Calculated properties

* Na3DyCl6 in P21/c, Dy on Na's site, site 4e at 0.21 0.09 0.74: r2SCAN+rVV10 with HSE06 band edges free-to-bound emission linewidth at 300 K (hole capture in charge state +1) 0.68 eV
* CoGeTe (010) surface in Pbca, No. 61, outermost layer Ge, subsurface Co, from the bulk band edges: HSE06 ionization potential (IP) 5.25 eV
* Rh2O3(II)-type Al₂O₃ (100) surface, outermost layer O, subsurface Al, from the bulk band edges: HSE06 ionization potential (IP) 7.79 eV
* barylite-1O (BaBe₂Si₂O₇), point defect P_Si, in the growth that favours it most: r2SCAN with HSE06 band edges (remark: further charges may be stable) formation energy (charge +1, Fermi level at VBM) -3.65 eV, formation energy (charge 0, Fermi level at VBM) 3.05 eV, formation energy (charge -1, Fermi level at VBM) 8.17 eV
* cuprite (Cu₂O), (Cl_O + Na_Cu) complex: r2SCAN (remark: Cl_O–Na_Cu(-1) has rearranged away from the named sites) trap level E_t − E_v (+/-) 0.22 eV
* 4H-SiC, point defect Sr_C, site 2a at 0 0 0.19: r2SCAN with HSE06 band edges (remark: further charges may be stable) trap level E_t − E_v (+/-) 2.76 eV, trap depth E_c − E_t (+/-) 0.38 eV
* Sr2Ti6O13 in C2/m, (100) surface, ending in O over Sr, from the bulk band edges: r2SCAN+U ionization potential (IP) 4.25 eV
* Fe₂Al₉ (111) surface in P2₁/c, No. 14, outermost layer Al, subsurface Al and 2 Al: r2SCAN magnetization integrated within the sphere around each topmost Fe atom 2.36 μ_B